When Ga2 La1 Sc1 (P4/mmm, no. 123) (+1% uniaxial strain along [001]) is calculated with r2SCAN+SOC, the density of states N(E) averaged over approximately E_F ± 0.2 eV is 0.558 states/eV per atom, the avg. Fermi velocity v_F is 4.096 10⁵ m/s, the strain energy is 0.572 meV atom⁻¹ and the uniaxial stress σ (positive in tension) is 0.871 GPa.